Simulation summary

* L10 AuNi, (110) surface plane, 4.2 Å thick film: PBE mean distance to the nearest neighbour 2.601 Å, distance between the film's outermost nuclei 2.359 Å, shortest distance between two atoms 2.601 Å
* AuCsO (Cmcm), (100) surface plane, 8.7 Å thick film: PBEsol computed smallest direct gap 1.112 eV
* AlN₂Sc (P4/mmm), (110) surface plane, 8.6 Å thick film: HSEsol computed band gap 2.55 eV
* CdMnS₂ (R3m), (11-20) surface plane, 6.1 Å thick film: HSE06 (remark: not the ground state) electron affinity 3.60 eV